CoPt₃Cu₂ (110) (space group Pmm2), 6.5 Å slab
functional: PET-OMat-S (machine-learned potential)
surface energy γ: 1.6 J/m2

ZnBi₂O₄ (010) (space group C2/m), 6.8 Å slab
functional: SevenNet-l3i5 (machine-learned potential)
surface energy γ: 0.5 J/m2

Ca2IrZn6 (space group P-3m1), (10-10) surface, 9.6 Å film
functional: GGA-PBEsol
surface energy γ: 0.9 J/m2

D019 Ti₃Al (101̄0), 19.7 Å slab
functional: LAK
remark: doubtful: it includes the strain energy of another functional's geometry
surface energy γ: 2.2 J/m2

Zr₂S₃ (112̄0) (space group R3̄), 6.1 Å slab
functional: HISS
remark: doubtful: it includes the strain energy of another functional's geometry
surface energy γ: 0.7 J/m2

BeCd₂SeTe₂ (010) (space group Imm2), 4.3 Å slab
functional: GGA-PBEsol
surface energy γ: 0.3 J/m2

ReO₃ (101̄0) (space group P6/mmm), 12.3 Å slab
functional: HSE12s+SOC
remark: doubtful: it includes the strain energy of another functional's geometry
surface energy γ: 1.2 J/m2

Ti2NbC (space group C2/m), (010) surface, 10.6 Å film
functional: HSE
remark: doubtful: it includes the strain energy of another functional's geometry
surface energy γ: 2.7 J/m2

Ba2TiMnSe6 (space group P-3m1), (10-10) surface, 6.0 Å film
functional: r²SCAN
remark: not the ground state; doubtful: it includes the strain energy of another functional's geometry
surface energy γ: 0.3 J/m2

HfTaNiSi₂ (010) (space group C2/m), 5.7 Å slab
functional: r²SCAN
surface energy γ: 2.6 J/m2

CoSi (space group P21/c), (010) surface, 8.7 Å film
functional: MACE-MPA-0 (machine-learned potential)
surface energy γ: 1.9 J/m2

BeZn₄S₅ (100) (space group I4̄m2), 3.7 Å slab
functional: sX-LDA
remark: doubtful: it includes the strain energy of another functional's geometry
surface energy γ: 0.5 J/m2

MnTiVS₄ (010) (space group Cm), 4.9 Å slab
functional: GGA-PBEsol
surface energy γ: 0.9 J/m2

Ir₈Al (001) (space group I4/mmm), 3.8 Å slab
functional: PET-OMat-S (machine-learned potential)
surface energy γ: 2.6 J/m2

Nb₆Mn₅Ru (001) (space group Immm), 6.5 Å slab
functional: HSE
remark: doubtful: it includes the strain energy of another functional's geometry
surface energy γ: 1.7 J/m2

SrAuBi (110) (space group F4̄3m), 12.5 Å slab
functional: HSE
remark: doubtful: it includes the strain energy of another functional's geometry
surface energy γ: 0.5 J/m2